Calculated properties

Task: estimate the rev-vdW-DF2//r²SCAN+rVV10 result for the removal of one surface atom as H2O(g) on (010)-oriented α-MoO3 with 3.1 HF/nm² adsorbed on a previously adsorbate-free surface (1.29 nm² surface cell) (remark: not checked against measurements; an upper bound; the slab may be too thin).
Answer: removal energy of the most easily removed site found, with surface species providing any ligands 1.09 eV

Q: What does PBEsol + Boltzmann transport with electron-phonon scattering give for half-Heusler BiAuCa (remark: the same calculation in r2SCAN missed its lab check on Hall coefficients for a constant mean free path; without dispersion, so weakly bound layers or chains may lie too far apart)?
A: The ordinary low-field Hall coefficient R_H at 295 K (negative for electrons) is -42.3 ×10⁻¹⁰ m³/C and the 295 K carrier Hall mobility (phonon scattering only) is 180 cm² V⁻¹ s⁻¹.

Task: estimate the optB88-vdW//rev-vdW-DF2 result for Ti(N(CH3)2)3Cp adsorbed on Si/Ti-terminated C54-TiSi2(131) (axes a < b < c) (remark: the same calculation in rev-vdW-DF2 missed its lab check; some starts fell apart, so it may be short-lived).
Answer: E_form vs. Ti(N(CH3)2)3Cp(g) -2.15 eV and ΔE_form (ref. Ti(s), CH4(g), NH3(g), H2(g)) 6.90 eV

Task: estimate the ωB97M-V//ωB97X-D3(BJ) result for gaseous In(iPr-fmd)2 (name: bis(N,N'-diisopropylformamidinato)indium) (remark: not checked against measurements).
Answer: vertical IP 6.32 eV, adiabatic IP 4.93 eV, EA (vertical) 0.85 eV, adiabatic electron affinity including structural rearrangement of the anion 1.92 eV and VDE of the rearranged anion 3.03 eV

Q: What does r²SCAN on HSE06 geometries give for interstitial carbon (C_{i}) in w-AlN (charge +1, spin 1/2, about Cs symmetry, nucleus: N with 1 C at 1.24 Å and 2 Al at 1.91 Å, with the most spin)?
A: The e²Qq/h (¹⁴N) is 2.29 MHz and the local spin population from Voronoi analysis is 0.463 electrons.

Q: What does r²SCAN+rVV10 give for Si(OEt)4 adsorbed on hydroxylated wurtzite ZnO(10-10), with 3.0 terminal OH, 3.0 bridging OH and 3.0 H2O per nm² (molecularly adsorbed at 0.75 per nm²) (remark: not checked against measurements)?
A: The E_ad (negative values indicate attraction to the surface) is -1.02 eV.

Q: What does ωB97M-V//ωB97X-D3(BJ) give for the gas-phase dissociative electron attachment e⁻ + PCl2(NEtMe) → PCl(NEtMe) + Cl⁻ (remark: not checked against measurements)?
A: The thermodynamic threshold (T = 0 K) is -0.02 eV.

Q: What does r²SCAN+rVV10 give for the reaction Mo(MeCp)(CO)2(NO) → MoC8H7NO3* (in which the surface's Si-Si bond parts; Mo(MeCp)(CO)2(NO) = dicarbonyl(methylcyclopentadienyl)(nitrosyl)molybdenum) on Si(100)-(2×1):H with one H per dimer atom (1.18 nm² supercell) (remark: this method missed its lab check on barriers; a higher saddle may lie on the way)?
A: The activation barrier from the adsorbed state is 2.48 eV and the TS energy relative to separated reactants is 1.91 eV.

Q: What does DFT (LDA) give for wurtzite GaN with Lu on 8.33% of the cation sites ((0001) film at -2% biaxial strain, one quasi-random Ga44Lu4N48 cell, single domain) (remark: not checked against measurements)?
A: The piezoelectric tensor element e33 is 0.68 C m⁻², the piezoelectric tensor element e31 is -0.63 C m⁻², the piezoelectric tensor element e15 is -0.42 C m⁻² and the effective piezoelectric stress coefficient e31,f of a clamped film is -0.84 C m⁻².

Task: estimate the harmonic transition-state theory on RPBE//rev-vdW-DF2 result for the conversion of NH3* and Cl* into NH2* and HCl* over the silicon-terminated (10-11) facet of hexagonal MoSi2 (remark: the barrier may be too low, as DFT didn't follow the whole path).
Answer: log₁₀(k_1/s⁻¹), forward step, per site with θ = 1 for each adsorbed reactant, T = 200 °C 2.6, log₁₀(k_1/s⁻¹), forward step, per site with θ = 1 for each adsorbed reactant, T = 300 °C 4.5, log₁₀(k_1/s⁻¹), forward step, per site with θ = 1 for each adsorbed reactant, T = 400 °C 5.8 and log10(k_rev/s⁻¹) at 300 °C, per site at unit coverages 7.7

Task: estimate the B3LYP-D4/C-PCM result for the 3rd TS of Si-O scission in SiO2 wet etching (etchant HCl, water solvent, cluster model Si(OSiH3)F2-OSiH3) (3 further explicit waters, etchant at 1 mol/L, its parts already together, associative path; at this point: Si-O breaks).
Answer: Si–O distance to the leaving group 2.611 Å and magnitude of the imaginary frequency ν‡ 53 cm-1

Q: What does HSE06 on r²SCAN+rVV10 geometries give for HfO2 in the tetragonal P42/nmc phase (in-plane lattice fixed to the polar phase's (111) plane at +1% biaxial strain, most stable orientation of this phase) (remark: not checked against measurements)?
A: The top of the occupied states relative to that of the polar orthorhombic Pca2_1 film, anion-aligned is -0.17 eV and the ΔE_C relative to the polar Pca21 film (aligned at the anions) is 0.09 eV.

Task: estimate the optB88-vdW//rev-vdW-DF2 result for the elementary step N2H4* + * → NH2NH* + H* on Ru(10-11) (remark: not checked against measurements).
Answer: reaction energy with each species adsorbed separately -0.81 eV

Task: estimate the rev-vdW-DF2 result for the reaction Si2* → 2 Si* on Ni/Si-terminated NiSi(111) (remark: the barrier may be far too high, as the path may not begin at the reactant's lowest pose).
Answer: d(Si–Si) at the saddle point for the bond being cleaved 3.11 Å, imaginary frequency of the transition state (magnitude, rigid slab) 23 cm-1, net QTAIM charge on the adsorbate in the transition state 0.33 e and ΔZPE‡ (forward) -0.01 eV

Task: estimate the ωB97M-V/C-PCM//B3LYP-D4 with no outer waters result for the aqueous equilibrium [Hf(OH)2(H2O)6]²⁺ + H4SiO4 ⇌ [Hf(H3SiO4)(OH)(H2O)5]²⁺ + 2 H2O (ligand, in any protonation state: silicate) (remark: not checked against measurements, and ωB97M-V/SMD's mean absolute error on binding constants is 8.1 log units).
Answer: log10 equilibrium constant (25 °C) 4.1

Q: What does DFT-HSE06 give for (Ca, Si)-codoped w-GaN with Ca on 4.17% and Si on 4.17% of cation sites (fully relaxed Ga44Ca2Si2N48 supercell, one special quasi-random structure) (remark: not checked against measurements)?
A: The lattice constant a is 3.197 Å and the c-axis length is 5.191 Å.